Calculations on the (11-20) surface of BaRhCu2 (R-3m) (8.5 Å film) with r²SCAN yield a workfunction of 3.2 eV.
With r²SCAN+D3(BJ), we obtain for a substitutional Y impurity at the W site (Y$_{W}$) in 2H-WS$_{2}$ (P6$_{3}$/mmc, No. 194) (1 in 8) an energy of substitution of 1.0 eV.
With HSE06+D3(BJ), we obtain for CdI2-type SnSe$_{2}$ a theoretical largest energy gap near the Fermi level of 1.317 eV and a theoretical gap between the highest occupied and lowest unoccupied levels of 1.317 eV. Experiment gives it a band gap of 1.0 eV (n-type).
Calculations on a neutral interstitial H atom (H$_{i}$) in Ti$_{2}$Si$_{3}$ (titanium silicide) (Fmmm, No. 69) (30-atom cell, Si-rich) with PET-OMAD-S (machine-learned potential) yield a ΔE$_{f}$ of 0.3 eV.
Calculations on intermetallic NbV$_{2}$Cr$_{21}$ (C2/m, No. 12) with optPBE-vdW (remark: doubtful: it includes the strain energy of another functional's geometry) yield a ΔH$_{f}$ of 0.0 eV per atom.
Calculations on ordered Mg$_{1.5}$Zn$_{0.25}$Cd$_{0.25}$IrSi (Cm, No. 8) with r²SCAN yield a N(E) within ~0.4 eV of E$_{F}$ of 0.210 states/eV per atom and a mixing energy relative to Mg$_{3}$Ir$_{2}$ZnSi$_{2}$ and Mg$_{3}$Ir$_{2}$CdSi$_{2}$ in the P3m1 structure of 3.544 meV/atom.
Calculations on MgPb$_{6}$S$_{7}$ (magnesium lead sulfide) (C2/m, No. 12) with LAK yield an electron band mass of 0.25 m₀.
With r²SCAN, we obtain for intermetallic NbRhNi (Amm2, No. 38) an a-axis length of 3.894 Å, a lattice constant b of 3.589 Å and a cell length c of 12.05 Å.
With r²SCAN, we obtain for a substitutional Cl impurity at the S site (Cl$_{S}$) in Ta$_{14}$AuS$_{2}$ (tantalum gold sulfide) (R$\bar{3}$, No. 148) (1 in 4) an a-axis length of 7.454 Å, a cell length c of 18.34 Å, an average nearest-neighbor distance at the 6-coordinate dopant site of 2.476 Å and a volumetric strain based on volume per atom of 0.179 %.
With r²SCAN, we obtain for intermetallic Ti$_{2}$NiAl (I4/mmm, No. 139) a theoretical energy gap of 0.0 eV.
Calculations on the (100) surface of SrAu4ZnIn (I-4m2) (7.1 Å film) with GGA-PBEsol yield a workfunction of 4.4 eV.
Calculations on a neutral interstitial N atom (N$_{i}$) in intermetallic Nb$_{3}$W$_{3}$Mo$_{2}$ (Immm, No. 71) (32-atom cell, from the pure elements) with r²SCAN yield a ΔE$_{f}$ of -0.5 eV.
Calculations on intermetallic Ta$_{4}$Ru (I4/m, No. 87) with r²SCAN+D3(BJ) yield a N(E) within ~0.2 eV of E$_{F}$ of 0.585 states/eV per atom.
With r²SCAN+D3(BJ), we obtain for ordered Sr$_{0.7}$Ca$_{0.3}$ (P$\bar{1}$, No. 2) a mean atomic volume of 51 A^3/atom.
Calculations on a substitutional Ag impurity at the Pt site (Ag$_{Pt}$) in intermetallic PtNi$_{3}$CuAl$_{3}$ (P4mm, No. 99) (1 in 4) with rev-vdW-DF2 (remark: doubtful: it includes the strain energy of another functional's geometry) yield an energy of substitution of 1.2 eV.
With r²SCAN, we obtain for Na$_{2}$ZnSnSSe$_{3}$ (Cm, No. 8) a mean atomic volume of 25 A^3/atom.
With HSE06+D3(BJ), we obtain for W$_{2}$MoVS$_{8}$ (tungsten molybdenum vanadium sulfide) (Imm2, No. 44) (remark: doubtful) a N(E) within ~0.4 eV of E$_{F}$ of 0.169 states/eV per atom.
With r²SCAN, we obtain for Nb$_{2}$NiS$_{4}$ (niobium nickel sulfide) (P$\bar{1}$, No. 2) an a-axis length of 3.363 Å, a lattice constant b of 6.051 Å, a cell length c of 6.552 Å, a density ρ of 5.358 g cm⁻³, a ⟨d$_{NN}$⟩ of 2.410 Å and a mean Ni–neighbor distance (6 nearest neighbors) of 2.405 Å.
Calculations on Y$_{2}$Si$_{2}$O$_{7}$ (P4$_{3}$2$_{1}$2, No. 96) with r²SCAN yield a bulk modulus of 158 GPa. In experiments on Y2Si2O7 (γ, P21/c), the bulk modulus is 112 GPa (ceramic).
With r²SCAN+rVV10, we obtain for α-Ga$_{2}$O$_{3}$ (11$\bar{2}$0) (R$\bar{3}$c, No. 167) (7.5 Å film) an electron affinity χ of 5.2 eV. In experiments on Ga2O3 (C2/m), the electron affinity is 4 eV.
Calculations on PdAgSn4 (P4/mmm) with GGA-PBEsol yield a bulk modulus of 78 GPa.
Calculations on intermetallic Ti$_{4}$RhAg (1 1 0) (P4/mmm, No. 123) (4.2 Å film) with r²SCAN+rVV10 yield an E$_{surf}$ of 2.3 J m⁻².
With GGA-PBEsol, we obtain for a substitutional Ta impurity at the Ti site (Ta$_{Ti}$) (site 2 of 3) in Ti$_{10}$Ge$_{7}$ (titanium germanide) (P$\bar{3}$1m, No. 162) (1 in 20) a N(E) within ~0.4 eV of E$_{F}$ of 0.697 states/eV per atom.
Calculations on the (1 0 0) surface plane of Hf$_{4}$NiGe (hafnium nickel germanide) (I422, No. 97) (9.7 Å film) with GGA-PBEsol yield an E$_{surf}$ of 2.3 J m⁻².